Computed values

DFT-r2SCAN run on GaInNi2Fe4 in P-4m2 finished: calculated energy band gap = 0.00 eV
DFT-r2SCAN run on Hf5Ti3W6 in Pm finished: ΔH_f = 0.12 eV/atom
DFT-PBEsol run on NbRbCs2OF5 in I4mm finished: atomic volume = 20.4 Å³/atom
DFT-PBEsol run on NbLa3Sb5 in P63/mcm finished: ΔH_f = -0.95 eV/atom